According to r2SCAN+rVV10, the reaction O-H* + CoCl2(tmeda) → O-CoCl(tmeda)* + HCl (first ligand exchange; tmeda = tetramethylethylenediamine) on low-cristobalite SiO2(101) with 4.9 single silanol groups per square nanometre (lateral cell area of 1.63 nm²) (remark: the saddle may be that of another motion) has a H-Cl distance at the transition state (a bond that the reaction forms) of 1.43 Å, a Co-O distance at the transition state (a bond that the reaction forms) of 1.90 Å, a O-H distance at the transition state (a bond that the reaction breaks) of 1.37 Å, a Co-Cl distance at the transition state (a bond that the reaction breaks) of 2.50 Å and a lower bound on the transition state's imaginary frequency of 98 cm-1.

At the r2SCAN+rVV10 level, the reaction O-TiCl3* + H2O → O-TiCl2(OH)* + HCl (co-reactant's ligand exchange; following O-H* + TiCl4 → O-TiCl3* + HCl; the grafted Ti is bonded to two O of the surface) on hydroxylated m-HfO2(-111) with 2.3 terminal and 2.3 bridging OH per nm² (lateral cell size 1.31 nm²) (remark: the saddle covers only part of the step) shows a H-Cl distance at the transition state (a bond that the reaction forms) of 1.85 Å, a Ti-O distance at the transition state (a bond that the reaction forms) of 2.08 Å, a O-H distance at the transition state (a bond that the reaction breaks) of 1.03 Å and a Ti-Cl distance at the transition state (a bond that the reaction breaks) of 3.22 Å.

According to r2SCAN+rVV10, the reaction H2(g) + Cl* → H* + HCl(g) (exchange with a surface group; the molecule's H atom bonds to the surface group's Cl atom, and the rest of the molecule stays on the surface) at a surface In atom on otherwise clean InAs(110) surface (H on an adjacent As, 1.57 nm² surface cell) has a H-Cl distance at the transition state (a bond that the reaction forms) of 1.65 Å, a H-H distance at the transition state (a bond that the reaction breaks) of 0.92 Å, a In-Cl distance at the transition state (a bond that the reaction breaks) of 3.34 Å and a lower bound on the transition state's imaginary frequency of 415 cm-1.

According to r2SCAN+rVV10, the reaction AsH2C(CH3)3(g) + Cl* → AsHC(CH3)3* + HCl(g) (exchange with a surface group; the molecule's H atom bonds to the surface group's Cl atom, and the rest of the molecule stays on the surface) at a surface Ga atom at the trench's edge on otherwise clean GaAs(001) with the β2(2×4) reconstruction (H on an adjacent As, 2.55 nm² surface cell) has a H-Cl distance at the transition state (a bond that the reaction forms) of 1.67 Å, a As-H distance at the transition state (a bond that the reaction breaks) of 1.82 Å, a Ga-Cl distance at the transition state (a bond that the reaction breaks) of 3.10 Å and a lower bound on the transition state's imaginary frequency of 669 cm-1.